Calculated properties

## monoclinic CoNiCuAl3 (Pm, no. 6), (010) plane strained biaxially by -2.25%, remaining dimensions unchanged
PBEsol results
density of states within about 0.4 eV of the Fermi energy: 0.416 states/eV per atom
DOS spin polarization near E_F: -4.10 %
highest spin moment of any atom: 0.325 μ_B
avg. in-plane stress (+ = tension): -8.788 GPa

## orthorhombic CsAuO (Cmcm, no. 63)
MACE-MPA-0 (machine-learned potential) results
remark: doubtful: it relaxed to a cell whose proportions differ from the given one's by over 8%; without LO-TO splitting
highest optical phonon frequency at Γ: 541 cm⁻¹

## monoclinic HfO2 (P21/c)
PBEsol results
calculated energy gap: 4.04 eV
expt.: band gap 5.7 eV (monoclinic)

## rhombohedral Al2NP (R3m, no. 160)
vdW-DF-cx results
remark: without LO-TO splitting
highest optical phonon frequency at Γ: 631 cm⁻¹

## VHI (P63/mmc), at 4 GPa
LDA results
net magnetic moment μ: 1.00 μ_B/atom

## hexagonal WReS4 (P-6m2, no. 187), pressurized to 2 GPa
rev-vdW-DF2 results
lattice constant a: 3.144 Å
c: 11.97 Å
calculated density: 8.072 g/cm³
average nearest-neighbor distance ⟨d_NN⟩: 2.407 Å
average nearest-neighbor distance at the 6-coordinate W site: 2.410 Å

## orthorhombic TaMo6 (Fmmm, no. 69)
PET-MAD-S 1.6 (machine-learned potential) results
E_form: -0.03 eV per atom

## trigonal Cu2Co3 (P-3m1, no. 164)
PW91 results
net magnetic moment μ: 1.01 μ_B/atom

## tetragonal AgSi2 (I4/mcm, no. 140)
PBEsol results
density of states within about 0.2 eV of the Fermi energy: 0.418 states/eV per atom

## monoclinic ordered Mg0.375Zn0.625O (Cm, no. 8), (100)-plane biaxial strain: -1.5%
PBEsol results
longest Zn–neighbour distance in the first coordination sphere: 1.981 Å
ε_zz (z normal to the (100) plane): 1.588 %

## cubic ordered Cs0.5Li0.5TaO3 (Fm-3m, no. 225)
HSE06@PBE results
calculated energy gap: 3.90 eV

## B2 CsCl
PBE0@PBE results
calculated direct gap E_g,dir: 7.077 eV
expt.: band gap 8.2 eV

## rhombohedral YAlPAs (R3m, no. 160), using the InAlPAs cell parameters
LDA results
calculated energy gap: 1.06 eV

## orthorhombic Ag2CuSn (Pmm2, no. 25), +1.5% [001]/[100] shear strain
PBEsol results
average nearest-neighbor distance ⟨d_NN⟩: 2.811 Å
minimum first-shell coordination distance d_min of Cu: 2.796 Å
longest Cu–neighbour distance in the first coordination sphere: 2.953 Å

## monoclinic HfTaC2 (P2/m, no. 10), uniaxial [100] strain of +3.6%
PBE results
lattice constant a: 5.789 Å
lattice constant b: 3.204 Å
c: 7.819 Å
calculated density: 13.17 g/cm³
average nearest-neighbor distance ⟨d_NN⟩: 2.271 Å
minimum first-shell coordination distance d_min of Hf: 2.292 Å
expt.: unstrained Ta0.5Hf0.5C (alloy, rock salt, Fm-3m): density 13.6 g/cm³ (X-ray diffraction)

## cubic K2AgInF6 (Fm-3m, no. 225)
PBEsol results
remark: without LO-TO splitting
highest optical phonon frequency at Γ: 502 cm⁻¹